Simulation summary

formula & system & theory & remark & segregation energy from the same defect in bulk NiSi2 (negative if bound) [eV] \\
\hline
diffusion of the pair of substitutional Cl and a vacancy on Si sites along the Σ5 (210)[001] symmetric tilt grain boundary in fluorite NiSi2 & - & RPBE & not checked against measurements & -1.28 \\
diffusion of the interstitial H along the coincidence interface of Si-terminated NiSi2(111) with O-terminated α-quartz SiO2(0001) & matched at 7:4 surface cells, rotated by 19.1°, SiO2 strained by 2.4% and 2.4% & RPBE & the same calculation in r2SCAN missed its lab check; an idealized interface; may depend on the cell's width; some host atoms leave their sites in the lowest form & -1.73 \\